DFT results

rev-vdW-DF2 run on BBB(ads) → B2(ads) + B(ads) on Si-terminated RhSi(011) (MnP type, axes b < a < c) finished: d(B–B) at the saddle point for the bond being cleaved = 2.34 Å, imaginary frequency of the transition state (magnitude, rigid slab) = 115 1/cm, net QTAIM charge on the adsorbate in the transition state = -1.30 e, zero-point energy correction to the forward activation energy = -0.01 eV
rev-vdW-DF2 run on the reaction BBB* → B2* + B* on Rh(111) finished: d(B–B) at the saddle point for the bond being cleaved = 2.15 Å, imaginary frequency of the transition state (magnitude, rigid slab) = 253 1/cm, net QTAIM charge on the adsorbate in the transition state = 0.64 e, zero-point energy correction to the forward activation energy = -0.03 eV
rev-vdW-DF2 run on ring cleavage of cyclo[BBB]* to give BBB* on the (0001) facet of Ru finished: d(B–B) at the saddle point for the bond being cleaved = 2.13 Å, imaginary frequency of the transition state (magnitude, rigid slab) = 258 1/cm, net QTAIM charge on the adsorbate in the transition state = -0.22 e, zero-point energy correction to the forward activation energy = -0.02 eV
rev-vdW-DF2 run on surface dissociation of adsorbed B2 to 2 adsorbed B atoms on the aluminum-terminated (110) facet of Al₃Ti (remark: the saddle has no imaginary mode on a rigid slab; a lower path, on which other bonds change too, may exist) finished: d(B–B) at the saddle point for the bond being cleaved = 2.96 Å, net QTAIM charge on the adsorbate in the transition state = -4.03 e, zero-point energy correction to the forward activation energy = -0.07 eV
rev-vdW-DF2 run on surface dissociation of adsorbed B2 to 2 adsorbed B atoms on the silicon-terminated (111) facet of CoSi₂ (remark: the saddle has no imaginary mode on a rigid slab; the barrier may be too low, as DFT didn't follow the whole path) finished: d(B–B) at the saddle point for the bond being cleaved = 2.54 Å, net QTAIM charge on the adsorbate in the transition state = -1.88 e, zero-point energy correction to the forward activation energy = -0.05 eV
rev-vdW-DF2 run on BBB(a) → B2(a) + B(a) on RhAl(110)-Al/Rh (remark: the barrier may be too low, as DFT didn't follow the whole path) finished: d(B–B) at the saddle point for the bond being cleaved = 2.48 Å, imaginary frequency of the transition state (magnitude, rigid slab) = 95 1/cm, net QTAIM charge on the adsorbate in the transition state = -1.02 e, zero-point energy correction to the forward activation energy = -0.04 eV